Computed values

## the reaction AlCpCl2* → AlCpCl* + Cl* on Al/Cu-terminated η2-CuAl(001) (axes b < c < a)
rev-vdW-DF2 results
breaking Al-Cl bond distance at the TS: 2.93 Å
imaginary frequency of the transition state (magnitude, rigid slab): 43 1/cm
transition-state net Bader charge of the adsorbate: -0.73 e
ZPE correction to Ea,fwd: 0.00 eV

## AlClF(ads) → AlF(ads) + Cl(ads) on Al-terminated Ni2Al3(10-11)
rev-vdW-DF2 results
breaking Al-Cl bond distance at the TS: 3.13 Å
imaginary frequency of the transition state (magnitude, rigid slab): 25 1/cm
ZPE correction to Ea,fwd: -0.01 eV

## AlCl3* → AlCl2* + Cl* on Al/Co-terminated CoAl(110) with 3.3 preadsorbed PF3 per nm², 0.91 nm² cell
rev-vdW-DF2 results
remark: further bonds break past the saddle
breaking Al-Cl bond distance at the TS: 2.83 Å
imaginary frequency of the transition state (magnitude, rigid slab): 114 1/cm
transition-state net Bader charge of the adsorbate: -0.38 e
ZPE correction to Ea,fwd: -0.02 eV